DFT results

r2SCAN+rVV10 run on KP3I4 [P-1] finished: effective electron mass mn* in the direction of lowest mass = 0.39 m₀, maximum directional electron effective mass = 2.38 m₀, interband spacing to the next-higher band at the electron band edge = 0.33 eV, minimum energy separation to the next conduction band for states near the CBM = 0.22 eV, energy separation between the CBM and the opposite-spin conduction band edge = 0.00 eV, mh* along the lightest direction = 0.87 m₀
r2SCAN+U run on Mg3VO4 [R-3m] finished: effective electron mass mn* in the direction of lowest mass = 0.39 m₀, maximum directional electron effective mass = 0.39 m₀, interband spacing to the next-higher band at the electron band edge = 1.13 eV, minimum energy separation to the next conduction band for states near the CBM = 0.99 eV, energy separation between the CBM and the opposite-spin conduction band edge = 0.00 eV, mh* along the lightest direction = 4.25 m₀